formation of Ru(acac)2* + acac* from Ru(acac)3* on Ru(10-11), acac: acetylacetonate; rev-vdW-DF2; length of the breaking Ru-O bond in the transition state 2.78 Å; magnitude of the TS imaginary frequency with the slab atoms held fixed 72 cm^-1; q_Bader(ads) at the TS -1.85 e; ΔZPE‡ (forward) 0.00 eV